Mg2Sb2O7 in C2/m
functional: SevenNet-0 (machine-learned potential)
VRH shear modulus G: 33.03 GPa
modulus of elasticity (Hill average): 87.44 GPa
polycrystalline Poisson's ratio ν (Hill average): 0.324
polycrystalline longitudinal sound velocity: 5.444 km/s
aggregate shear-wave velocity V$_S$: 2.780 km/s
θ$_D$^el: 382.2 K

Mg3Pd4Cd2 in P-3m1, on the lattice of Mg3Pd4In2
functional: MACE-MPA-0 (machine-learned potential)
VRH shear modulus G: 21.70 GPa
modulus of elasticity (Hill average): 59.64 GPa
C11: 146.5 GPa
C12: 60.66 GPa
C13: 44.76 GPa
C33: 124.5 GPa

Sc2InP in R-3m
functional: MACE-MPA-0 (machine-learned potential)
VRH shear modulus G: 41.67 GPa
modulus of elasticity (Hill average): 103.7 GPa
C11: 124.3 GPa
C12: 34.05 GPa
C13: 40.73 GPa
C33: 128.7 GPa

BeMnO2 in I-42d, on the lattice of BeMgO2
functional: r2SCAN meta-GGA
VRH shear modulus G: 63.77 GPa
modulus of elasticity (Hill average): 173.8 GPa
C11: 303.8 GPa
C12: 192.2 GPa
C13: 186.8 GPa
C33: 214.5 GPa

SrCaSnGeSe4 in P1
functional: PET-OMAD-S (machine-learned potential)
VRH shear modulus G: 23.76 GPa
modulus of elasticity (Hill average): 59.00 GPa
highest zone-center phonon frequency of the computed cell: 208.2 cm-1
relative energy E$_{rel}$ (reference: P2/m ordering): -15.04 meV/atom
polycrystalline Poisson's ratio ν (Hill average): 0.242
polycrystalline longitudinal sound velocity: 3.763 km/s

Sn$_6$Se$_5$Te in #164
functional: PET-OMAD-S (machine-learned potential)
VRH shear modulus G: 23.08 GPa
modulus of elasticity (Hill average): 60.12 GPa
C11: 80.20 GPa
C12: 27.21 GPa
C13: 43.62 GPa
C33: 66.97 GPa

Co$_4$Pd$_3$Cu intermetallic in #71
functional: MACE-MPA-0 (machine-learned potential)
VRH shear modulus G: 76.18 GPa
modulus of elasticity (Hill average): 199.3 GPa
polycrystalline Poisson's ratio ν (Hill average): 0.308
polycrystalline longitudinal sound velocity: 5.266 km/s
aggregate shear-wave velocity V$_S$: 2.772 km/s
θ$_D$^el: 393.0 K

NbW$_2$Mo$_3$Co$_7$ intermetallic in #160
functional: PET-OMat-S (machine-learned potential)
VRH shear modulus G: 106.3 GPa
modulus of elasticity (Hill average): 275.8 GPa
C11: 392.9 GPa
C12: 165.6 GPa
C13: 130.2 GPa
C33: 399.0 GPa

Mg4LaGe3 in P4/mmm
functional: PET-OMat-S (machine-learned potential)
VRH shear modulus G: 28.06 GPa
modulus of elasticity (Hill average): 71.81 GPa
C11: 102.6 GPa
C12: 25.48 GPa
C13: 39.62 GPa
C33: 75.51 GPa

sodium thorium antimonide Na$_2$ThSb$_2$ in #164
functional: DFT (PBEsol)
VRH shear modulus G: 20.13 GPa
modulus of elasticity (Hill average): 51.13 GPa
C11: 69.72 GPa
C12: 24.19 GPa
C13: 25.08 GPa

Ga$_5$In$_3$As$_7$Sb in #6
functional: PET-OMat-S (machine-learned potential)
VRH shear modulus G: 27.76 GPa
modulus of elasticity (Hill average): 70.33 GPa
polycrystalline Poisson's ratio ν (Hill average): 0.267
empirical-model Hv: 4.191 GPa
polycrystalline longitudinal sound velocity: 4.103 km/s
aggregate shear-wave velocity V$_S$: 2.313 km/s

cesium rubidium mercury arsenide CsRbHg$_4$As$_2$ in #25
functional: SG4
VRH shear modulus G: 5.42 GPa
modulus of elasticity (Hill average): 14.88 GPa
polycrystalline Poisson's ratio ν (Hill average): 0.371
polycrystalline longitudinal sound velocity: 1.871 km/s
aggregate shear-wave velocity V$_S$: 0.846 km/s
θ$_D$^el: 89.40 K

manganese iridium germanide Mn$_2$Ir$_3$Ge in #164, under an applied pressure of 6 GPa
functional: MACE-MPA-0 (machine-learned potential)
VRH shear modulus G: 56.68 GPa
modulus of elasticity (Hill average): 159.2 GPa
C11: 422.9 GPa
C12: 235.2 GPa
C13: 180.4 GPa
C33: 450.0 GPa

MnFe$_2$Ni$_5$ intermetallic in #65
functional: MEAM (force field)
VRH shear modulus G: 70.01 GPa
modulus of elasticity (Hill average): 185.7 GPa
polycrystalline Poisson's ratio ν (Hill average): 0.326
polycrystalline longitudinal sound velocity: 5.697 km/s
aggregate shear-wave velocity V$_S$: 2.893 km/s
θ$_D$^el: 428.7 K

ruthenium nickel fluoride RuNiF$_6$ in #148
functional: MACE-MPA-0 (machine-learned potential)
VRH shear modulus G: 29.10 GPa
modulus of elasticity (Hill average): 59.65 GPa
polycrystalline Poisson's ratio ν (Hill average): 0.025
polycrystalline longitudinal sound velocity: 3.702 km/s
aggregate shear-wave velocity V$_S$: 2.584 km/s
θ$_D$^el: 355.1 K

SrLi$_2$Pt intermetallic in #63
functional: PET-OMat-S (machine-learned potential)
VRH shear modulus G: 20.13 GPa
modulus of elasticity (Hill average): 49.63 GPa
polycrystalline Poisson's ratio ν (Hill average): 0.233
polycrystalline longitudinal sound velocity: 3.283 km/s
aggregate shear-wave velocity V$_S$: 1.937 km/s
θ$_D$^el: 224.8 K

CsGeBiCl$_6$ in #149, constrained to the CsGeBiBr$_6$ lattice
functional: DFT (PBEsol)
VRH shear modulus G: 1.43 GPa
modulus of elasticity (Hill average): 3.95 GPa
C11: 12.70 GPa
C12: 10.61 GPa
C13: 1.28 GPa

GaIn$_4$Sb$_4$As in #119
functional: r2SCAN meta-GGA
VRH shear modulus G: 24.90 GPa
modulus of elasticity (Hill average): 63.77 GPa
C11: 85.33 GPa
C12: 21.07 GPa
C13: 37.79 GPa
C33: 72.40 GPa

MoCoGaC in P-6m2
functional: PET-OMat-S (machine-learned potential)
VRH shear modulus G: 84.79 GPa
modulus of elasticity (Hill average): 220.2 GPa
total energy with respect to the P-3m1 structure: 3.24 meV/atom
polycrystalline Poisson's ratio ν (Hill average): 0.298
polycrystalline longitudinal sound velocity: 6.013 km/s
aggregate shear-wave velocity V$_S$: 3.225 km/s

La$_2$SrSe$_2$F$_4$ in #139, constrained to the SrLa$_2$S$_2$F$_4$ lattice
functional: r2SCAN meta-GGA
VRH shear modulus G: 51.33 GPa
modulus of elasticity (Hill average): 132.9 GPa
C11: 177.2 GPa
C12: 73.38 GPa
C13: 80.73 GPa

CN in #58
functional: MACE-MPA-0 (machine-learned potential)
VRH shear modulus G: 238.3 GPa
modulus of elasticity (Hill average): 558.1 GPa
polycrystalline Poisson's ratio ν (Hill average): 0.171
polycrystalline longitudinal sound velocity: 13.22 km/s
aggregate shear-wave velocity V$_S$: 8.326 km/s
θ$_D$^el: 1478 K

SrTiNiAs2 in F222
functional: MACE-MPA-0 (machine-learned potential)
VRH shear modulus G: 23.53 GPa
modulus of elasticity (Hill average): 62.22 GPa
highest zone-center phonon frequency of the computed cell: 275.2 cm-1
relative energy E$_{rel}$ (reference: I-4m2 ordering): 55.55 meV/atom
polycrystalline Poisson's ratio ν (Hill average): 0.322
polycrystalline longitudinal sound velocity: 4.021 km/s

Hf$_2$VPt intermetallic in #123
functional: BEEF-vdW
remark: doubtful: differences from other cells or methods may come from unequal k-meshes, smearings or other settings
VRH shear modulus G: 56.72 GPa
modulus of elasticity (Hill average): 151.9 GPa
C11: 205.6 GPa
C12: 148.8 GPa
C13: 119.9 GPa
C33: 226.3 GPa

titanium chromium arsenide TiCrAs$_2$ in #26
functional: PET-OMat-S (machine-learned potential)
VRH shear modulus G: 59.03 GPa
modulus of elasticity (Hill average): 139.5 GPa
polycrystalline Poisson's ratio ν (Hill average): 0.182
polycrystalline longitudinal sound velocity: 4.975 km/s
aggregate shear-wave velocity V$_S$: 3.102 km/s
θ$_D$^el: 396.6 K